Calculated properties

Calculations on N on O's site next to Sc on Zr's site in monoclinic ZrO2 [P21/c] (in its lowest form at each charge) with HSE06 hybrid DFT (remark: the pair may not be bound; not checked against measurements) yield a lowest principal value of the elastic dipole (positive if it expands the crystal) (charge -2, Fermi level at the valence band top) of -1.4 eV, a middle principal value of the elastic dipole (positive if it expands the crystal) (charge -2, Fermi level at the valence band top) of 1.3 eV and a highest principal value of the elastic dipole (positive if it expands the crystal) (charge -2, Fermi level at the valence band top) of 9.1 eV.
With HSE06 (partly with r²SCAN force constants) + T-matrix, we obtain for an iron interstitial defect (Fe_i) in gallium mononitride (charge +1, 3 unpaired electrons) (remark: not checked against measurements; the defect's scattering is probably a little low; a charged defect's resonance can depend on the cell's size; leaves out scattering by the defect's spin or reorientation) a lowest resonant phonon-scattering frequency (sharp or broad, from the scattering phase shifts) of 3.7 THz.
With r²SCAN ΔSCF on r²SCAN+rVV10 geometries, we obtain for a surface Hf atom (bonded to 6 O, and to O of the adsorbate; 3.3 Å below the adsorbate-free surface's top heavy atom) beside intact adsorbed tBuOH on a-HfO2 functionalized with OH at 6.7 groups/nm² (coverage 0.84 per nm²) (remark: its lab check passed, but had no case like this; one small patch, and a learned potential made the glass; less sure for a transition metal in a compound) a core-level Hf 4f7/2 binding-energy shift (relative to the substrate's own line) of 0.29 eV, an initial-state part of the Hf 4f7/2 shift (relative to the substrate's own line) of 0.20 eV and a final-state (screening) part of the Hf 4f7/2 shift (relative to the substrate's own line) of 0.09 eV.
With LAK on r²SCAN geometries, we obtain for an O atom (bonded to 2 In and 1 Ga; 3.04 Å from the defect) at an O vacancy holding two H (charge 0; as two H on metals; the missing O was bonded to 2 In and 1 Ga; nearest metals Ga at 2.0 Å, In at 2.0 Å, In at 2.2 Å, Ga at 3.2 Å and Ga at 3.4 Å) in a-In–Ga–Zn–O with cation ratio In:Ga:Zn = 3:2:1 (remark: such values missed their lab check; a learned potential made the glass) a quadrupole coupling C_Q of ¹⁷O of 4.13 MHz.
With r2SCAN meta-GGA, we obtain for a Ga atom (bonded to 5 O; 3.91 Å from the defect) at an O vacancy (charge +2; the missing O was bonded to 3 In and 1 Ga; nearest metals Ga at 1.8 Å, In at 2.1 Å, In at 2.1 Å, In at 2.6 Å and Ga at 3.8 Å) in amorphous indium-gallium oxide (2:1 In:Ga) (remark: not checked against measurements; a learned potential made the glass; includes a lasting rearrangement of the glass; without the cell's charged background, about 0.2 eV higher per unit of positive charge; with the core hole its sign may differ) an initial-state Ga 1s binding-energy shift (relative to its element's mean in the defect-free film) of 0.03 eV and an initial-state Ga 1s binding-energy shift (relative to the same atom without the defect) of 0.03 eV.
With rev-vdW-DF2, we obtain for the surface reaction SiHCl3* → SiCl3* + H* on silicon-terminated NiSi2(111) precovered with 7.8 CO/nm² (1.15 nm² cell) (remark: this method missed its lab check on clean surfaces' barriers; the layer has a lower arrangement that the search missed; counts from the reactant's rearranged layer; the top may be too high, as its layer is in a higher form than the reactant's; the layer is metastable; only an estimate, as no saddle converged; it binds differently on the clean surface) an energy of the transition state less that on the clean surface, both relative to the gas of 1.19 eV.
Calculations on the ligand transfer F* + HBr → Br* + HF, which hands Br to a top Si atom (originally bonded to 3 N and 1 F) on (0001) surface of β-Si3N4 covered with 6.0 F/nm² and 6.0 NH/nm² (1.50 nm² cell) with r²SCAN+rVV10 yield a length of the new Br-Si bond in the product of 2.25 Å.
Calculations on gaseous AlCl2(OCH2CF3) (name: dichloro(2,2,2-trifluoroethoxo)aluminium) with binary-encounter-Bethe (BEB) theory on G0W0 levels//ωB97X-D3(BJ) (remark: not checked against measurements) yield a total electron-impact ionization cross section at 12 eV of 0.0327 Å², a total electron-impact ionization cross section at 15 eV of 1.48 Å², a total electron-impact ionization cross section at 20 eV of 4.72 Å², a total electron-impact ionization cross section at 30 eV of 10.2 Å², a total electron-impact ionization cross section at 50 eV of 15.4 Å² and a total electron-impact ionization cross section at 70 eV of 17.0 Å².
Calculations on an O atom (bonded to 2 In, 1 Ga and 1 Zn; 3.93 Å from the defect) at interstitial H (charge +1; as a hydroxyl; nearest metals In at 2.5 Å, Zn at 2.5 Å, In at 2.6 Å, In at 2.8 Å and In at 3.0 Å) in a-In–Ga–Zn–O with cation ratio In:Ga:Zn = 4:1:1 with r2SCAN meta-GGA (remark: such values missed their lab check; a learned potential made the glass) yield a quadrupole coupling C_Q of ¹⁷O of 2.36 MHz and a field-gradient asymmetry η of 0.62.
Calculations on a C atom (bonded to 2 H, O and C; one of 4 alike) of intact adsorbed Si(OEt)4 on clean W(110) surface (coverage 0.88 per nm²) with r²SCAN on r²SCAN+rVV10 geometries (remark: partly dissociated, with a bond stretched by over 18%; at best metastable, as a reacted form is lower) yield a Bader charge of C (ground state) of 0.50 e, a Bader charge of C (with the core hole, counting its charge) of -0.63 e, an adsorbate's gain of Bader electrons with the core hole (which overstates the charge transfer) of 0.55 and a range of the initial-state C 1s shifts over the like atoms (highest less lowest) of 0.23 eV.
With r²SCAN ΔSCF on HSE06 geometries, we obtain for an O atom (bonded to 1 Si at 1.64 Å and 2 Hf at 2.30 to 2.31 Å; 3.3 Å from the defect's centre; 0.9 Å into the amorphous HfO2 from the interface) at interstitial H (charge +1; 0.9 Å into the amorphous SiO2 from the interface) in a stack of a-HfO2/a-SiO2 stack (remark: atoms' shifts narrowly missed their lab check; one small model of the interface) a core-level O 1s binding-energy shift (relative to the same atom without the defect) of 0.24 eV.
Calculations on the surface reaction RhCl(CO)2(ads) + Si(ads) → Rh(CO)2(ads) + SiCl(ads) on Rh(211) bearing 3.7 preadsorbed Si per nm² (1.07 nm² cell) with r²SCAN+rVV10//rev-vdW-DF2 (remark: the same calculation in rev-vdW-DF2 missed its lab check on clean surfaces' barriers; a bond is so stretched that an adsorbate may be little more than its pieces; a ligand is bound by another atom than usual; an adsorbed state may be short-lived; it may split as it lands; the slab's lower magnetic state isn't used) yield an activation barrier from the separately adsorbed reactants of 0.95 eV.
Calculations on the etch step *Al + *OH + HCl(g) → *Al-Cl + H2O(g) (HCl turning OH into H2O) on hydroxylated α-Al2O3(0001) with 5.1 terminal and 5.1 bridging OH per nm² (1.37 nm² cell) with r²SCAN+rVV10 (remark: the saddle covers only a later part of the step; charges from the smooth valence density) yield a Bader charge of the reacting Al atom at the transition state of 2.49 e, a Bader charge of the reacting O atom at the transition state of -1.42 e, a Bader charge of the reacting Cl atom at the transition state of -0.72 e and a Bader charge of the reacting H atom at the transition state of 0.67 e.
With r2SCAN meta-GGA, we obtain for the Pt-O pair (Pt on Ni's site and O off-centre on a vacant Ni site) in NiSi [Pnma] (MnP type structure, 96-site supercell, 2.84 Å apart, on lattice sites 2.65 Å apart, sharing 1 host neighbour, O beside 3 Si) (remark: not checked against measurements; may include binding to the vacancy beside O; the interaction reaches far, so further shells and periodic images may matter) a binding energy (positive if they attract) of 0.099 eV.
With HSE06 hybrid DFT, we obtain for a chlorine atom occupying a carbon lattice site paired with a phosphorus atom occupying a silicon lattice site (ClC–PSi) in 4H-carborundum [#186] (4H polytype, charge -1, spin 1/2, on the hexagonal site of C and the quasi-cubic site of Si, about C1 symmetry, nucleus: Si with 3 C at 1.83 to 1.84 Å and 1 Cl at 2.41 Å, with the most spin) (remark: the isotropic part lacks core polarization) a principal ²⁹Si hyperfine value (smallest in size) of -48.3 MHz, a principal ²⁹Si hyperfine value (middle in size) of -48.5 MHz and a principal ²⁹Si hyperfine value (largest in size) of -170 MHz.
With harmonic transition-state theory on optB88-vdW//rev-vdW-DF2, we obtain for the reaction BH3* → BH2* + H* on Ir(111) precovered with 2.5 Me-amd per nm² (1.61 nm² cell, Me-amd: N,N'-dimethylacetamidinate) (remark: the same calculation in rev-vdW-DF2 missed its lab check on clean surfaces' barriers; no saddle was found on the path; further bonds break past the saddle) a log10 of the forward rate constant in s⁻¹ (200 °C) of 12.8, a log10 of the forward rate constant in s⁻¹ (300 °C) of 12.9, a log10 of the forward rate constant in s⁻¹ (400 °C) of 13.0 and a log10 of the backward rate constant in s⁻¹ (300 °C, per site at unit coverages) of 13.1.